First-principles data

formula	case	theory	remark	result
a Si dangling bond (backed by three O) near the interface of SiO2 on Si0.75Ge0.25(110) strained to Si	4.3 Å into the amorphous SiO2 from interface 2, total charge 0, reaction: Si• + HF → Si-F + H	RPBE	one path at one site in one model; not checked against measurements	forward energy barrier 0.68 eV; reverse barrier 1.44 eV; EFS − EIS -0.76 eV
•Si≡C_3 centre near the polar-face 4H-SiC/SiO₂ interface	0.8 Å into the 4H-SiC from interface 1, the Si face, (0001), of 4H-SiC against SiO2, total charge 0, reaction: Si• + H2 → Si-H + H	r²SCAN	one path at one site in one model; the released atom ends up bonded, not free; the same calculation in HSE06 missed its lab check	forward energy barrier 0.87 eV; reverse barrier 2.08 eV; EFS − EIS -1.21 eV
non-defect O atom near the interface of a-InGa₃Zn₂O₈ with an a-HfO₂ overlayer	0.7 Å into the amorphous InGa3Zn2O8 from interface 2, total charge +1, reaction: O-H → H on another O, sought towards the channel's middle	HSE	one path at one site in one model; an end point may not be fully relaxed; may include a change elsewhere in the stack; not checked against measurements	forward energy barrier 0.12 eV
regular In-O bond near the a-Al₂O₃/a-InGaZnO₄ interface	2.0 Å into the amorphous InGaZnO4 from interface 1, total charge 0, reaction: In-O + H2 → In-H + H-O	HSE	one path at one site in one model; the bonds that change differ from those named; an end point may not be fully relaxed; not checked against measurements	forward energy barrier 0.71 eV; reverse barrier 1.45 eV; EFS − EIS -0.74 eV
Si dangling bond back-bonded to three O atoms near the Si(001)/SiO₂ interface, model 4	3.8 Å into the amorphous SiO2 from interface 1, total charge 0, reaction: Si• + H2 → Si-H + H	r²SCAN	one path at one site in one model; the same calculation in HSE06 missed its lab check	forward energy barrier 0.40 eV; reverse barrier 0.12 eV; EFS − EIS 0.29 eV
a regular Zn-O bond near the interface of amorphous SiO2 on amorphous InGaZnO4	0.6 Å into the amorphous SiO2 from interface 1, total charge 0, reaction: among the atoms of Zn-O + NH3, a step that breaks In-O, In-O, Zn-O, Zn-O, Zn-O, Si-N and N-H and forms In-O, Zn-N, Zn-O, Zn-N and O-H	RPBE	one path at one site in one model; a more direct path may be much lower; may include a change elsewhere in the stack; not checked against measurements	forward energy barrier 4.54 eV; reverse barrier 1.82 eV
non-defect O atom near the interface of a-InGaZnO₄ with an a-HfO₂ overlayer	6.5 Å into the amorphous InGaZnO4 from interface 2, total charge +1, reaction: O-H → H on another O, sought towards the channel's middle	r²SCAN	one path at one site in one model; not checked against measurements	forward energy barrier 0.39 eV; reverse barrier 0.77 eV; EFS − EIS -0.38 eV
Si dangling bond back-bonded to three N atoms near the interface of Si₃N₄ on the polar faces of GaN	1.0 Å into the amorphous Si3N4 from interface 2, the N face, (000-1), of GaN against Si3N4, total charge 0, reaction: Si• + H2O → Si-OH + H	LC-ωPBE	one path at one site in one model; the released atom ends up bonded, not free; not checked against measurements	forward energy barrier 0.63 eV